First-principles data

Compound & Case & Method & Remark & Co-N distance (centre to ligand) [Å] & Intrinsic atomic orbital charge on the central Co [e] & Bader charge on the central Co [e] \\
\hline
gaseous Co(triaz)2 & triaz: 1,3-diisopropyltriazenido & PBE0-D3(BJ) & a ground state's spin is unsure & 2.014 & 1.12 & 1.23 \\